Computed values

With PBEsol, we obtain for a Pt dopant on a Rh site (next to 6 Lu and 3 Sn) in LuRhSn (P31m, no. 157) (1 in 9) a DOS within ~0.4 eV of EF of 0.511 states/eV per atom.